First-principles data

* Ti6O11Cl (space group Cm, #8), distant dopant pair: PET-OMat-S (machine-learned potential) (remark: doubtful: the cell, or its vacuum, may be too small for this result) pair binding energy (negative = bound) 1.494 eV
* Ag9Ga2Sn16 (space group I4mm, #107), intermediate pair configuration: optPBE-vdW (remark: doubtful: it includes the strain energy of another functional's geometry) pair binding energy (negative = bound) -0.130 eV
* Mg4FePt5Pd4 (space group Cm, #8), intermediate pair configuration: PET-OMat-S (machine-learned potential) pair binding energy (negative = bound) 1.012 eV
* Nb7ReRh8 (space group Fmmm, #69), pair in the close arrangement: DFT (r2SCAN) (remark: doubtful) pair binding energy (negative = bound) 0.504 eV
* Rh8Al7Sb (space group Cmmm, #65), intermediate pair configuration: PET-OMat-S (machine-learned potential) pair binding energy (negative = bound) -0.398 eV
* Hg6Zn3TeS5Se3 (space group P1), middle pair: DFT (PBEsol) (remark: doubtful: the reference from which the result counts may be unsound) pair binding energy (negative = bound) -0.040 eV
* Rb6In5GeAs6 (space group P1, #1), distant dopant pair: DFT (PBEsol) (remark: doubtful) pair binding energy (negative = bound) 0.060 eV
* In6Al5GeP10Sb2 (space group P3m1, #156), intermediate pair configuration: PET-MAD-S 1.6 (machine-learned potential) pair binding energy (negative = bound) 0.151 eV
* SrHf7C8 (space group P4/mmm), far pair: MS1 (remark: doubtful: it includes the strain energy of another functional's geometry) pair binding energy (negative = bound) 0.276 eV
* Ba3AlSb2SO8 (space group Cm, #8), intermediate pair configuration: hybrid DFT (HSE06) (remark: doubtful: it includes the strain energy of another functional's geometry) pair binding energy (negative = bound) -1.632 eV
* Cd9Al2Zn13O24 (space group P31m, #157), intermediate pair configuration: DFT (PBEsol) (remark: doubtful: the reference from which the result counts may be unsound) pair binding energy (negative = bound) 0.987 eV
* Sc7SnO12 (space group P1, #1), pair in the close arrangement: hybrid DFT (HSE06) (remark: doubtful: the reference from which the result counts may be unsound) pair binding energy (negative = bound) -1.204 eV
* K3Cd3OCl8 (space group P1), close pair: DFT (r2SCAN) (remark: doubtful: it includes the strain energy of another functional's geometry) pair binding energy (negative = bound) 0.517 eV
* PdB11Si4 (space group P1, #1), intermediate pair configuration: DFT (r2SCAN) (remark: doubtful: the reference from which the result counts may be unsound) pair binding energy (negative = bound) -2.558 eV
* Hf2Pt8AlNi5 (space group P1, #1), distant dopant pair: DFT (r2SCAN) (remark: doubtful: the cells may differ in a second way, such as a distortion that only some of them made, so their differences needn't come from the stated change) pair binding energy (negative = bound) 1.396 eV
* Cd7BiSe8 (space group Cm, #8), pair in the close arrangement: DFT (r2SCAN) (remark: doubtful: the cell, or its vacuum, may be too small for this result) pair binding energy (negative = bound) -0.824 eV
* Ba7Tl12Zn2S14 (space group P1, #1), distant dopant pair: r2SCAN+rVV10 pair binding energy (negative = bound) -0.499 eV
* In6Ga2P2As5Te (space group Cm, #8), pair in the close arrangement: DFT (r2SCAN) (remark: doubtful) pair binding energy (negative = bound) 0.330 eV
* Na4Ca2Ge2ICl11 (space group P1, #1), distant dopant pair: CHGNet 0.3.0 (machine-learned potential) pair binding energy (negative = bound) 0.088 eV
* Nb24Te7Br (space group Cmmm), far pair: DFT (r2SCAN) (remark: doubtful) pair binding energy (negative = bound) 0.091 eV
* Ti4Si2CdSb5 (space group Amm2, #38), intermediate pair configuration: DFT (LDA) (remark: doubtful: it includes the strain energy of another functional's geometry) pair binding energy (negative = bound) 0.279 eV
* MoGe5N8 (space group Pm, #6), intermediate pair configuration: PET-OMat-S (machine-learned potential) pair binding energy (negative = bound) -0.571 eV
* Cs2Fe2TeI7 (space group P1), close pair: DFT (r2SCAN) (remark: not the ground state; doubtful: it includes the strain energy of another functional's geometry) pair binding energy (negative = bound) -1.219 eV
* Ge8Ru2AsP7 (space group P1), close pair: DFT (r2SCAN) (remark: doubtful: the reference from which the result counts may be unsound) pair binding energy (negative = bound) 0.002 eV
* Sc2PdPt8Bi (space group I4/mmm, #139), intermediate pair configuration: BEEF-vdW (remark: doubtful: it includes the strain energy of another functional's geometry) pair binding energy (negative = bound) 0.002 eV
* Ta2Sn4Pt2PSe15 (space group Cm, #8), pair in the close arrangement: SevenNet-l3i5 (machine-learned potential) (remark: doubtful: it includes the strain energy of another functional's geometry) pair binding energy (negative = bound) 0.071 eV
* Nb5CuO6 (space group P4/mmm, #123), distant dopant pair: DFT (r2SCAN) (remark: doubtful: it includes the strain energy of another functional's geometry) pair binding energy (negative = bound) -0.514 eV
* CuMo7N8 (space group Aem2, #39), intermediate pair configuration: r2SCAN+SOC (remark: doubtful: it includes the strain energy of another functional's geometry) pair binding energy (negative = bound) -0.223 eV
* Sc4B7C (space group Pmm2, #25), intermediate pair configuration: PET-MAD-S 1.6 (machine-learned potential) pair binding energy (negative = bound) 0.292 eV
* CaSb7Te6 (space group R3m), far pair: hybrid DFT (HSE06) (remark: doubtful: it includes the strain energy of another functional's geometry) pair binding energy (negative = bound) 2.168 eV
* Li10Ga2SeS7 (space group Cm), close pair: DFT (PBEsol) pair binding energy (negative = bound) -0.022 eV
* Ga12Al6O2N13As3 (space group P3, #143), distant dopant pair: DFT (LDA) (remark: doubtful: it includes the strain energy of another functional's geometry) pair binding energy (negative = bound) -1.929 eV